Calculated properties

Task: estimate the HSE06-D3(BJ)//r2SCAN+rVV10 with a ωB97M-V cluster correction result for the etch step (*O)SiF3 + FNO(g) → *ONO + SiF4(g) (FNO breaking the last Si-O back bond; once the site has reacted with 2 HF) on OH-terminated SiO2(101) (α-cristobalite, single silanols, 4.9 OH nm⁻²) (computational cell spanning 1.63 nm² in the surface plane) (remark: r2SCAN+rVV10 missed its lab check on barriers; a lower path may exist; the saddle may be that of another motion).
Answer: activation barrier relative to the adsorbed reactants 0.59 eV, transition-state energy relative to the separated reactants 0.17 eV and backward barrier from the surface-bound products 0.34 eV